When the Al1 Mg2 Rh2(0 0 1) surface [I4/mmm] is calculated with RPBE, the hydrogen adsorption energy calculated with the RPBE functional is 0.09 eV, the energy of adsorption of CH3 (GGA-RPBE) is 1.07 eV and the difference in adsorption energy (H minus CH3) calculated with the RPBE functional is -0.98 eV.
When La3C2O2 [I4/mmm] is calculated with r2SCAN+rVV10, the crystallographic density Dx is 6.39 g/cc, the energy above the lowest-energy combination of other phases is 22 meV/atom, the atomization energy per atom is 6.76 eV per atom and the DOS at the Fermi level is 0.21 per eV per atom.
When F6 In1 Tl1 [R-3] is calculated with HSE06 hybrid DFT, the computed lowest direct bandgap is 4.60 eV.
When CsPd2Pb2 [I4/mmm] is calculated with r2SCAN meta-GGA, the net magnetization is 0.0 μ_B/atom.